DFT results

- reaction H2* → 2 H* on Ru(0001) precovered with 1.9 PhEt per nm², 1.59 nm² cell, PhEt: ethylbenzene: r²SCAN+rVV10//rev-vdW-DF2 (remark: the same calculation in rev-vdW-DF2 missed its lab check on clean surfaces' barriers; an adsorbed state may be short-lived) forward barrier Ea,fwd, referenced to the adsorbed reactant 0.06 eV
- surface reaction MoCl4_ads → MoCl3_ads + Cl_ads on Mo(110) with 10.7 × 10¹⁴ cm⁻² of preadsorbed Si, supercell area of 1.12 nm²: optB88-vdW//rev-vdW-DF2 (remark: the same calculation in rev-vdW-DF2 missed its lab check on clean surfaces' barriers) forward barrier Ea,fwd, referenced to the adsorbed reactant 0.04 eV, TS energy vs. gas-phase reactant -2.21 eV, transition-state destabilisation relative to the clean surface, both energies referenced to the gas (positive = less stable) 3.26 eV